Computed values

Within HSE, Li2InAlS4 [No. 121] is found to have a volumetric mass density of 2.804 g/cm3, a mean nearest-neighbour distance of 2.330 Å, a lattice constant a of 5.413 Å, a c lattice constant of 11.48 Å and a mean interatomic distance between sulfur and its 4 nearest neighbouring atoms of 2.394 Å.
Y2IrSi [Amm2] (+1% uniaxial strain along [001]) was studied in AM05, where its N(E) within ~0.2 eV of EF equals 0.718 states/eV per atom and its average Fermi velocity equals 2.979 10⁵ m/s.
Within GGA-PBEsol, Hf3RhCu2 [No. 123] is found to have a N(E) within ~0.2 eV of EF of 1.056 states/eV per atom, a polycrystalline shear modulus in the Voigt-Reuss-Hill approximation of 37.48 GPa, a Hill-averaged Young's modulus of 104.1 GPa, a C11 of 185.4 GPa, a C12 of 157.6 GPa and a C13 of 133.1 GPa.
Within GGA-PBEsol, PbSi4C5 [I-4m2] is found to have a polycrystalline shear modulus in the Voigt-Reuss-Hill approximation of 141.3 GPa, a Hill-averaged Young's modulus of 340.6 GPa, a C11 of 426.5 GPa, a C12 of 32.48 GPa and a C13 of 124.5 GPa.
Ni3In2Ge [No. 191] was studied in HSE, where its incompressibility equals 124 GPa.
Within GGA-PBEsol, Ta3VPt4Al4 [P-43m] is found to have a formation energy from the elements of -0.61 eV/atom.
ordered Sn0.5Si0.5O2 [No. 65] ((001) in-plane biaxial strain of -4.5%, no out-of-plane cell relaxation) was studied in LDA, where its energy relative to the unstrained structure equals 78.13 meV/atom and its mean in-plane normal stress in the tension-positive convention equals -31.66 GPa.
Ga3AlSb4 [Pm] was studied in r²SCAN, where its lowest q = 0 optical phonon frequency ν_opt (minus sign if imaginary) equals 43.22 cm⁻¹.